formula  system  method  remark  C 1s core-level binding energy shift relative to substitutional C on the Si site in charge state 0 [eV]
alpha-quartz silicon dioxide  Ga_Si-C_Si associate, charge -1, atom: C with 4 O at 1.33 to 1.43 Å, part of the defect  HSE06 ΔSCF on r2SCAN geometries  such values missed their lab check  -1.55